1. (110)-oriented AuLa12O28Ta3 surface in No. 10: r2SCAN (remark: may be polar) surface formation energy 1.1 J/m2